According to HISS, the (010) surface of RaCoN3 [C2/m] (4.5 Å film) has a calculated E_g^dir of 1.208 eV.
According to r2SCAN+D3(BJ), a sheet of IrSnS4 [P2/m] (2 layers) has a calculated E_g^dir of 0.800 eV.
According to DFT-r2SCAN, the (110) surface plane of monoclinic Cs3BP2 [C2/c] (6.6 Å film) has a calculated E_g^dir of 1.526 eV.
According to HSE12s, monoclinic Pb2Na2S3 [C2/m] has a calculated E_g^dir of 2.070 eV and a m_h* (harmonic average over directions) of 0.460 m_e.
At the DFT-r2SCAN level, the (100) surface plane of tetragonal InCuMg2S4 [I-42m] (14.0 Å film) shows a calculated E_g^dir of 1.565 eV.
At the r2SCAN+SOC level, the (001) surface of AgNO3 [P21212] (20.4 Å film) shows a calculated E_g^dir of 2.459 eV.
According to N12-SX, a two-dimensional structure of rhombohedral SrS2O6 [R3] (4 layers) (remark: doubtful: the cells may differ in a second way, such as a distortion that only some of them made, so their differences needn't come from the stated change) has a calculated E_g^dir of 7.460 eV.
At the DFT-HSE06 level, the (11-20) surface plane of trigonal Ga2In2AsSb3 [P3m1] (11.0 Å film) shows a calculated E_g^dir of 1.133 eV.